HfO₂/SiO₂ on strained Si₀.₇₅Ge₀.₂₅(001) with the in-plane lattice constant of Si, Si atom (bonded to 3 Si at 2.36 to 2.38 Å and 1 Ge at 2.42 Å; 5.6 Å from the defect's centre; 1.7 Å into the Si0.75Ge0.25 from the Si0.75Ge0.25/SiO2 interface at the channel's upper face) at interstitial H (charge 0; spin moment 1 μB; 1.4 Å into the amorphous SiO2 from the Si0.75Ge0.25/SiO2 interface at the channel's upper face) in a stack; r2SCAN ΔSCF on HSE06 geometries (remark: atoms' shifts narrowly missed their lab check; one small model of the interface; the alloy is an ordered stand-in; the mean of any spin-split line; the frozen core made Si's shifts 12% too large in test molecules); core-level Si 2p binding-energy shift (relative to the mean line inside the Si0.75Ge0.25 without the defect) -0.08 eV
SiO₂/Si(001), Si atom (bonded to 1 H at 1.61 Å and 3 Si at 2.33 to 2.38 Å; bonded to the added H; 2.2 Å into the Si from the interface) at B on Si's site with added H (charge 0; 3.5 Å into the Si from the interface) in a stack; HSE06 ΔSCF (remark: atoms' shifts narrowly missed their lab check; one small model of the interface; the frozen core made Si's shifts 12% too large in test molecules); core-level Si 2p binding-energy shift (relative to the mean line inside the Si without the defect) 0.74 eV